Simulation summary

Calculations on interstitial H near the interface of SiO2 on GaN(1-100) (4.6 Å into the amorphous SiO2 from interface 1, bonded to 1 O at charge +1, bonded to 1 Si at charge -1) with r2SCAN (remark: one site in one model; one charge is only metastable; its depth differs with its charge; the same calculation in HSE06 missed its lab check) yield a (+1/0) charge transition level above the VBM of GaN of 3.81 eV and a (+1/-1) charge transition level above the VBM of GaN of 2.92 eV. Calculations on a C atom (bonded to 3 H and N; one of 2 alike) of intact adsorbed SiH3(NMe2) on clean Mo(110) (coverage 0.89 × 10¹⁴ cm⁻²) with RPBE ΔSCF on r2SCAN+rVV10 geometries (remark: not checked against measurements; at best metastable, as a reacted form is lower) yield a core-level C 1s binding-energy shift (relative to C bonded to 3 H and N in gaseous SiH3(NMe2), after adding the adsorbate-free surface's work function) of -1.56 eV.